Simulation summary

At the DFT-r2SCAN level, SrFe2As2(101) surface (#139) (film thickness 11.3 Å) (remark: doubtful) shows a density of states within about 0.2 eV of the Fermi level of 0.928 states/eV per atom.